GFN1-xTB (tight binding) gives CGe₂Si₃ [Cm, no. 8] a density of states within about 0.4 eV of the Fermi energy of 0.060 states/eV per atom.
HSE06 predicts that Ag5Cu4 [R3] has a density of states within about 0.4 eV of the Fermi energy of 0.237 states/eV per atom.
r2SCAN+rVV10 gives Y_Ba in Ba₂MgOSr [P4/mmm, no. 123] (site fraction 1/12) a density of states within about 0.4 eV of the Fermi energy of 0.730 states/eV per atom.
r2SCAN gives Ca_Ba⁰ in BaCaGaIr [R3m, no. 160] (28-atom host supercell) a density of states within about 0.4 eV of the Fermi energy of 0.756 states/eV per atom.
HSE06 predicts that a neutral Ge interstitial in GeSi8C [Imm2] (50-atom cell) has a density of states within about 0.4 eV of the Fermi energy of 0.007 states/eV per atom.
LDA gives CoGe₂ [Fm3̄m, no. 225] a density of states within about 0.4 eV of the Fermi energy of 0.458 states/eV per atom.
r2SCAN predicts that LuAu4 [I4/m] has a density of states within about 0.4 eV of the Fermi energy of 0.252 states/eV per atom.
r2SCAN predicts that a neutral Si vacancy in YbNi2Si2 [I4/mmm] (25-atom cell) (remark: doubtful: the average over energy may be far from the value at the Fermi level itself, and can even change the other way) has a density of states within about 0.4 eV of the Fermi energy of 2.570 states/eV per atom.
r2SCAN gives V_Ni⁰ (next to 8 Co, 2 Cu and 2 Ni) in Co₆CuNi₃ [Amm2, no. 38] (30-atom host supercell) a density of states within about 0.4 eV of the Fermi energy of 0.776 states/eV per atom, a spin polarisation in the vicinity of the Fermi level of -64.76 %, a total spin magnetic moment of the cell of 39.4 μ_B and a maximum site-projected spin moment of 2.033 μ_B.
PBEsol predicts that Cr₆P₄U [P6̄m2, no. 187] has a density of states within about 0.4 eV of the Fermi energy of 1.188 states/eV per atom.
HSE06 gives B substituting for C (site 2 of 3) in Mo4C3Si [Pmm2] (16.7% B) a density of states within about 0.4 eV of the Fermi energy of 0.335 states/eV per atom.
HSE06 gives Al_Zn⁰ in AlCa₅Zn₂ [Fmmm, no. 69] (32-atom host supercell) a density of states within about 0.4 eV of the Fermi energy of 0.617 states/eV per atom.